RbK2TiCl6 (P1) / r²SCAN+U+rVV10 / magnetisation 0.038 T
Rb₃LiTh₂S₆ (C2/m) / hybrid DFT (HSE06) / calculated band gap 3.8 eV
Ba₄BiInO₈ (Cmmm) / DFT (r2SCAN) / quadrupole coupling size (In) 253 MHz / highest NQR line (In) 42.1 MHz
SrGdCoO4 (I4mm) / r²SCAN+U / electron effective mass 1.10 m_e
Rb₃LaU₂Te₆ (C2/m) / r²SCAN+rVV10 / volume 39 Å³/atom
Mg₅AgZn₄ (P4/mmm) / DFT (r2SCAN) / unscreened plasma energy of free electrons 7.67 eV / least unscreened plasma energy over polarisations 6.85 eV / lowest plasmon 11.12 eV / plasmonic quality −ε1/ε2 at 633 nm 2.8 / sunlight absorbed by an opaque piece 14 % / daylight through a 10 nm film 22 %
SrIrCu₂ (R3̄m) / DFT (r2SCAN) / volume 20 Å³/atom
BaLa₂NbN₄ (Cmcm) / DFT (r2SCAN) / wavelength (dip in reflectance) 720 nm / reflectance (dip in reflectance) 8 %
C₁₄H₁₃BrO₄ (P1̄) / r²SCAN+rVV10 shifted to the HSE06 gap / refractive index at 589 nm (nearly perpendicular to the bc plane) 1.61 / refractive index at 589 nm (at 48° from b) 1.77 / refractive index at 589 nm (at 39° from c) 2.11
Pb₂Mo(PO₄)(P₂O₇) (P2₁/c) / r²SCAN+U / mean Bader basin volume (Pb) 21.9 Å³ / mean Bader basin volume (Mo) 12.6 Å³ / mean Bader basin volume (P) 2.8 Å³ / mean Bader basin volume (O) 15.1 Å³
V₃PtN (Pmmm) / DFT (r2SCAN) / states at Fermi level with spin-orbit coupling 0.50 per eV per atom / cohesive energy with spin-orbit coupling 5.61 eV/atom
K₃NbO(PO₄)₂ (P2₁/c) / DFT (r2SCAN) / volume 15 Å³/atom
Rb₂CoMnSe₄ (Fddd) / r²SCAN+rVV10 / formation energy -0.9 eV/atom
Ti₄MoC₅ (R3̄m) / DFT (r2SCAN) / states at the Fermi level 0.21 per eV per atom
Rb₂Th(AsO₄)₂ (P2₁/c) / DFT (r2SCAN) / electron mass (along b) 0.54 m_e / electron mass (at 3° from c) 0.55 m_e / electron mass (at 3° from the normal to the bc plane) 0.60 m_e
ScTiAg (Cmcm) / DFT (r2SCAN) / resistivity times mean free path along worst axis 31.0 ×10⁻¹⁶ Ω m²
Pd₂SnS₃ (P3̄m1) / hybrid DFT (HSE06) / calculated band gap 0.0 eV
Rh₂PtSn (P4/mmm) / DFT (r2SCAN) / bulk modulus 224 GPa
Ca₂YNbO₆ (Pc) / DFT (r2SCAN) / energy above hull 21 meV/atom / cohesive energy 6.56 eV/atom / density 4.56 g/cm³
La2Fe14C (P42/mnm) / DFT (r2SCAN) / states at the Fermi level 0.57 per eV per atom
BaSrBiAt (R3m) / r²SCAN+rVV10 / energy above hull 7 meV/atom / density 6.00 g/cm³ / formation energy with spin-orbit coupling -1.364 eV/atom
tetragonal adamantane (C₁₀H₁₆) / r²SCAN+rVV10 shifted to the HSE06 gap / refractive index at long wavelengths 1.65 / electronic permittivity 2.74 / refractive index at 589 nm 1.67 / birefringence at long wavelengths 0.002 / birefringence at 589 nm 0.002 / Abbe number 68
Ba₃Se₂S (C2/c) / hybrid DFT (HSE06) / calculated band gap 2.9 eV
Y₂MgPd₃Ge₄ (P4̄m2) / DFT (r2SCAN) / absorption of a small sphere in water (400 to 700 nm) 19 μm²/μm³ / absorption of a small sphere in water (700 to 1350 nm) 7.2 μm²/μm³